Computed values

Within r²SCAN+rVV10, the reaction CH4(g) → CH3* + H* (dissociative adsorption; CH3 goes to the Ga rest atom and H to the Ga adatom) at an adatom and the nearest rest atom (bare Ga and bare Ga) on clean GaN(0001)-2×2 with Ga adatoms (1.05 nm² cell) is found to have a transition-state interatomic distance of the C–Ga bond made in the reaction of 2.11 Å, a transition-state interatomic distance of the H–Ga bond made in the reaction of 2.05 Å, a d(C–H) at the TS (bond cleaved) of 1.52 Å and a lower bound on the magnitude of the imaginary frequency at the transition state of 1239 cm⁻¹.